Calculated properties

At the DFT-PBEsol level, Cd1 Cl1 I3 Rb2 (Immm, No. 71) (cell parameters taken from Rb2MgI3Cl) shows a calculated minimum direct band gap of 1.997 eV.